formula & symmetry & case & theory & remark & result & observed \\
\hline
wurtzite gallium monoarsenide & - & (11-20) biaxial strain, ε$_∥$ = +3%, ε$_⊥$ = 0 & MS2 & doubtful: the gap is so narrow that the bands may be inverted & CBM effective mass 0.03 mₑ & unstrained GaAs (phase not stated): electron mass = 0.067 m_e (Γ minimum) \\
Sc2O3 & P63/mmc & - & HSE06 & - & computed E$_{gap}$ 4.73 eV & Sc2O3 (cubic, Ia-3): band gap = 6.0 eV \\
VMo8 & I4/mmm & +0.8% biaxial strain in the (001) plane & PBEsol & - & cell volume per atom 15.2 Å^3/atom & - \\
Fe$_5$InAl$_4$ & P4/mmm & - & LDA & - & DOS near E$_F$ (about ±0.2 eV) 1.185 states/eV per atom; electron spin polarization in an energy window around E$_F$ -60.93 %; maximum atom-resolved spin moment 1.836 μB & - \\
C$_6$H$_4$ClBi$_3$ & P-1 & - & EV93 & - & computed E$_{gap}$ 0.33 eV & - \\
LuBiC$_3$N$_6$ & R3 & - & HSE06 & - & CBM effective mass 1.15 mₑ & - \\
Sc$_3$O & R-3c & - & r2SCAN & - & ΔH$_f$ -1.59 eV per atom & - \\
CaPdAs & P-6m2 & - & PET-MAD-S 1.6 (machine-learned potential) & - & G$_{Hill}$ 22.85 GPa; Young's modulus (Voigt–Reuss–Hill average) 61.05 GPa; C$_{11}$ 136.1 GPa; C$_{12}$ 96.54 GPa; C$_{13}$ 44.12 GPa; C$_{33}$ 47.51 GPa & - \\